Compound & Symmetry & Method & Result \\
\hline
Ba$_{2}$ZnGa & P2$_{1}$/m & DFT-r2SCAN & mean Bader charge (Ba) 1.01 e; mean Bader charge (Zn) -0.85 e; mean Bader charge (Ga) -1.16 e \\
Co2FeGe & P4/mmm & DFT-r2SCAN & mean Bader charge (Co) -0.17 e; mean Bader charge (Fe) 0.41 e; mean Bader charge (Ge) -0.06 e \\
Ti6ZnGa2 & C2/m & DFT-r2SCAN & mean Bader charge (Ti) 0.62 e; mean Bader charge (Zn) -0.90 e; mean Bader charge (Ga) -1.40 e \\
Tl$_{2}$AgVSe$_{4}$ & Fddd & r2SCAN+rVV10 & mean Bader charge (Tl) 0.60 e; mean Bader charge (Ag) 0.25 e; mean Bader charge (V) 1.40 e; mean Bader charge (Se) -0.72 e \\
Sr$_{4}$PbO$_{6}$ & R$\bar{3}$c & DFT-r2SCAN & mean Bader charge (Sr) 1.58 e; mean Bader charge (Pb) 1.94 e; mean Bader charge (O) -1.38 e \\
LiCo(CO$_{3}$)$_{2}$ & R$\bar{3}$ & r2SCAN+U & mean Bader charge (Li) 0.92 e; mean Bader charge (Co) 1.61 e; mean Bader charge (C) 2.39 e; mean Bader charge (O) -1.22 e \\
Ba$_{2}$MgUS$_{6}$ & P2$_{1}$/c & r2SCAN+rVV10 & mean Bader charge (Ba) 1.53 e; mean Bader charge (Mg) 1.70 e; mean Bader charge (U) 2.18 e; mean Bader charge (S) -1.16 e \\
Ba$_{2}$ZnSi$_{2}$O$_{7}$ & C2/c & DFT-r2SCAN & mean Bader charge (Ba) 1.65 e; mean Bader charge (Zn) 1.34 e; mean Bader charge (Si) 3.30 e; mean Bader charge (O) -1.61 e \\
KAuTe$_{3}$ & C2/c & r2SCAN+rVV10 & mean Bader charge (K) 0.82 e; mean Bader charge (Au) -0.31 e; mean Bader charge (Te) -0.17 e \\
Sc$_{2}$Zr$_{3}$Sb$_{3}$ & P6$_{3}$/mcm & DFT-r2SCAN & mean Bader charge (Sc) 1.26 e; mean Bader charge (Zr) 1.04 e; mean Bader charge (Sb) -1.87 e \\
Ca3Ag4Sn7 & C2/m & DFT-r2SCAN & mean Bader charge (Ca) 1.41 e; mean Bader charge (Ag) -0.55 e; mean Bader charge (Sn) -0.29 e \\
La$_{2}$RhTe & R$\bar{3}$m & r2SCAN+rVV10 & mean Bader charge (La) 1.48 e; mean Bader charge (Rh) -1.69 e; mean Bader charge (Te) -1.26 e \\
ScZnAl$_{2}$ & Ama2 & DFT-r2SCAN & mean Bader charge (Sc) 1.35 e; mean Bader charge (Zn) -0.74 e; mean Bader charge (Al) -0.30 e \\
Nb$_{6}$InSi & Pm$\bar{3}$ & DFT-r2SCAN & mean Bader charge (Nb) 0.33 e; mean Bader charge (In) -0.83 e; mean Bader charge (Si) -1.18 e \\
MgGa$_{2}$Bi & P4/mmm & DFT-r2SCAN & mean Bader charge (Mg) 1.51 e; mean Bader charge (Ga) -0.23 e; mean Bader charge (Bi) -1.06 e \\
SrCuZn2 & R3m & DFT-r2SCAN & mean Bader charge (Sr) 1.34 e; mean Bader charge (Cu) -0.61 e; mean Bader charge (Zn) -0.36 e \\
strontium thiogallate (SrGa$_{2}$S$_{4}$) & Cccm & DFT-r2SCAN & mean Bader charge (Sr) 1.60 e; mean Bader charge (Ga) 1.32 e; mean Bader charge (S) -1.06 e \\
BaCo$_{2}$In$_{3}$ & Cmcm & DFT-r2SCAN & mean Bader charge (Ba) 1.16 e; mean Bader charge (Co) -0.22 e; mean Bader charge (In) -0.24 e \\
Ca$_{2}$NiCu & Amm2 & DFT-r2SCAN & mean Bader charge (Ca) 1.29 e; mean Bader charge (Ni) -1.37 e; mean Bader charge (Cu) -1.21 e \\
LuHfF7 & P21 & DFT-r2SCAN & mean Bader charge (Lu) 2.42 e; mean Bader charge (Hf) 2.94 e; mean Bader charge (F) -0.77 e \\
MnNi15Zn4 & P4/mmm & DFT-r2SCAN & mean Bader charge (Mn) 0.69 e; mean Bader charge (Ni) -0.13 e; mean Bader charge (Zn) 0.31 e \\
NaLi$_{2}$NpBr$_{6}$ & R3 & r2SCAN+U & mean Bader charge (Na) 0.88 e; mean Bader charge (Li) 0.92 e; mean Bader charge (Np) 2.01 e; mean Bader charge (Br) -0.79 e \\
Li$_{4}$MnAlO$_{6}$ & C2 & r2SCAN+U & mean Bader charge (Li) 0.90 e; mean Bader charge (Mn) 2.00 e; mean Bader charge (Al) 2.58 e; mean Bader charge (O) -1.36 e \\
L12 Mn$_{3}$Sb & Pm$\bar{3}$m & DFT-r2SCAN & mean Bader charge (Mn) 0.30 e; mean Bader charge (Sb) -0.91 e \\
BiIn$_{2}$GaI$_{6}$ & R3 & r2SCAN+rVV10 & mean Bader charge (Bi) 1.15 e; mean Bader charge (In) 0.67 e; mean Bader charge (Ga) 0.58 e; mean Bader charge (I) -0.51 e \\
La$_{3}$Al$_{2}$Si$_{4}$ & C2/m & DFT-r2SCAN & mean Bader charge (La) 1.32 e; mean Bader charge (Al) 1.35 e; mean Bader charge (Si) -1.66 e \\
LiZnPO4·H2O & Pna21 & DFT-r2SCAN & mean Bader charge (Li) 0.90 e; mean Bader charge (Zn) 1.39 e; mean Bader charge (H) 0.62 e; mean Bader charge (P) 3.88 e; mean Bader charge (O) -1.48 e \\
Mn$_{5}$Fe & C2/m & DFT-r2SCAN & mean Bader charge (Mn) 0.09 e; mean Bader charge (Fe) -0.43 e \\
Cs4RbK3I8 & R-3m & r2SCAN+rVV10 & mean Bader charge (Cs) 0.81 e; mean Bader charge (Rb) 0.82 e; mean Bader charge (K) 0.84 e; mean Bader charge (I) -0.82 e \\
Ag$_{2}$GaAlO$_{4}$ & P$\bar{3}$m1 & DFT-r2SCAN & mean Bader charge (Ag) 0.52 e; mean Bader charge (Ga) 1.99 e; mean Bader charge (Al) 2.58 e; mean Bader charge (O) -1.40 e \\
C2H6N8O3Pb & P21/c & r2SCAN+rVV10 & mean Bader charge (Pb) 1.49 e; mean Bader charge (C) 1.08 e; mean Bader charge (O) -1.26 e; mean Bader charge (N) -0.45 e; mean Bader charge (H) 0.63 e \\
TaAuZn$_{2}$ & P4mm & DFT-r2SCAN & mean Bader charge (Ta) 0.84 e; mean Bader charge (Au) -0.82 e; mean Bader charge (Zn) -0.01 e \\